Simulation summary

[r²SCAN] ordered GaP0.6As0.4 (space group #5), biaxial ε∥ = -3%, (010) plane: cell volume per atom = 20.4 Å³/atom
[BEEF-vdW] IrSnTe4 (space group P2/m): cell volume per atom = 29.1 Å³/atom